Simulation summary

formula	system	method	remark	result
V_Ni on the Al/Ni-terminated (110) surface of CsCl-type NiAl	ideal truncation of the bulk crystal	PBEsol + transition-state theory with r²SCAN vibrations	the same calculation in r2SCAN missed its lab check on pure metals' adatoms	log10 of the defect diffusivity perpendicular to [001] in cm²/s at 300 °C -17.4; decimal logarithm of the thickness-weighted surface mass diffusivity δD in cm³/s at 100 °C, across [001], in the stoichiometric crystal -43.0; decimal logarithm of the thickness-weighted surface mass diffusivity δD in cm³/s at 300 °C, across [001], in the stoichiometric crystal -31.3; decimal logarithm of the thickness-weighted surface mass diffusivity δD in cm³/s at 400 °C, across [001], in the stoichiometric crystal -28.1
gas-phase reaction Si(NEt2)(OMe)3 → SiH(OMe)3 + EtN=CHMe	-	ωB97M(2)//PBE0-D3(BJ)	not checked against measurements	reaction enthalpy change, ΔH_rxn (298 K) 145.7 kJ mol⁻¹